Simulation summary

With DFT-PBEsol, we obtain for purple plague (AuAl2) in Fm-3m (remark: doubtful) a density of states within about 0.4 eV of the Fermi level of 0.337 states/eV per atom. Calculations on a (010)-oriented surface of CrGa2Sb2 in No. 72 (11.7 Å film) with DFT-HSE06 (remark: doubtful: it includes the strain energy of another functional's geometry) yield a surface energy of 0.27 J/m². Calculations on a (10-10)-oriented surface of CaAu2AgAl2 in No. 164 (7.7 Å film) with r2SCAN+SOC yield a density of states within about 0.2 eV of the Fermi level of 0.338 states/eV per atom. Calculations on a (11-20)-oriented surface of CaZnSbH in No. 160 (6.4 Å film) with BLYP+D3(BJ) yield a surface energy of 0.93 J/m². Calculations on ZnSnO3 in R3m with rev-vdW-DF2 yield a volume of 12.8 Å³ per atom. With DFT-r2SCAN, we obtain for a (100)-oriented surface of Ru3Ir in No. 59 (8.5 Å film) a calculated band gap of 0.00 eV. With PET-MAD-S 1.6 (machine-learned potential), we obtain for a (110)-oriented surface of TaV4Mo5 in No. 123 (8.7 Å film) a surface energy of 2.83 J/m². With TASK, we obtain for Y substituting for Ta (site 1 of 2) in SrTa4O11 in P6322 (1 in 8) a net spin moment of the cell of 2.022 μB and a largest spin moment on one atom of 0.600 μB.